Simulation summary

formula, space group, functional, remark, enthalpy of mixing ΔH_mix from the I-43d end members Zr₃N₄ and Ge₃N₄ [meV atom⁻¹]
ZrGe₂N₄, No. 122, PET-MAD-S 1.6 (machine-learned potential), doubtful: the cell and its end members may not have kept one structure, 65.81